DFT results

ωB97M-V/SMD//B3LYP-D4 with no outer waters run on Ge(C6H5O7)⁻ (aq), distorted trigonal pyramidal, singlet, ligand bound by 1 alcohol O and 2 carboxyl O, protonated at carboxyl O; ligand, in any protonation state: citrate finished: Wiberg bond order between germanium and the ligand's alcohol oxygen = 0.64, lowest Wiberg bond index (WBI) among the Ge–carboxyl O bonds = 0.53, WBI_max for Ge–O(carboxyl) = 0.54